Computed values

According to B2GP-PLYP-D3(BJ)//ωB97X-D3(BJ), gas-phase BH(NH2)⁺ production via e⁻ + BH(NH2)2 → BH(NH2)⁺ + NH2 + 2e⁻ (remark: not checked against measurements) has a thermochemical threshold energy at 0 K of 12.33 eV.
At the ωB97M-V//ωB97X-D3(BJ) level, the gas-phase ion-pair formation e⁻ + SiF3(SMe) → SiF2(SMe)⁺ + F⁻ + e⁻ (remark: not checked against measurements) shows a thermochemical threshold energy at 0 K of 10.97 eV.
At the r2SCAN-D4//ωB97X-D3(BJ) level, InCl(OH2)⁺ formation from gas-phase InCl2(OH2) (e⁻ + InCl2(OH2) → InCl(OH2)⁺ + Cl + 2e⁻) (remark: not checked against measurements) shows a thermochemical threshold energy at 0 K of 10.77 eV.
According to CCSD(T)//ωB97X-D3(BJ), the gas-phase dissociative electron attachment e⁻ + SiOF → SiO⁻ + F (remark: not checked against measurements) has a thermochemical threshold energy at 0 K of 3.46 eV.
According to r2SCAN-D4//ωB97X-D3(BJ), gas-phase Ru(CO)2⁺ production via e⁻ + Ru(CO)2(PF3) → Ru(CO)2⁺ + PF3 + 2e⁻ (remark: not checked against measurements) has a thermochemical threshold energy at 0 K of 9.33 eV.
According to r2SCAN-D4//ωB97X-D3(BJ), the gas-phase dissociative ionization e⁻ + OsOCl2 → OsCl2 + O⁺ + 2 e⁻ (remark: not checked against measurements) has a thermochemical threshold energy at 0 K of 19.91 eV.
At the CCSD(T)//ωB97X-D3(BJ) level, the dissociative attachment process e + BaF2 → F⁻ + BaF in the gas phase (remark: not checked against measurements) shows a thermochemical threshold energy at 0 K of 2.65 eV.
According to PBE0-D3(BJ)//ωB97X-D3(BJ), the gas-phase dissociative ionization e⁻ + AlHEt → AlEt⁺ + H + 2 e⁻ (remark: not checked against measurements) has a thermochemical threshold energy at 0 K of 9.38 eV.
According to PBE0-D3(BJ)//ωB97X-D3(BJ), RhBr⁺ formation from gas-phase RhOBr (e⁻ + RhOBr → RhBr⁺ + O + 2e⁻) (remark: not checked against measurements) has a thermochemical threshold energy at 0 K of 12.34 eV.
At the CCSD(T)//ωB97X-D3(BJ) level, the electron-attachment-induced fragmentation of vapor-phase MnOBr2 into MnBr2⁻ and neutral O (remark: not checked against measurements; some of this molecule's thresholds have a large triples correction; spin-contaminated) shows a thermochemical threshold energy at 0 K of 0.96 eV.
At the CCSD(T)//ωB97X-D3(BJ) level, gas-phase dissociative attachment (e + BCl2(AsH3) → AsH3 + BCl2⁻) (remark: not checked against measurements) shows a thermochemical threshold energy at 0 K of -1.07 eV.
According to PBE0-D3(BJ)//ωB97X-D3(BJ), the gas-phase dissociative ionization e⁻ + GaCl2(NMe3) → GaCl2⁺ + NMe3 + 2 e⁻ (remark: not checked against measurements) has a thermochemical threshold energy at 0 K of 9.37 eV.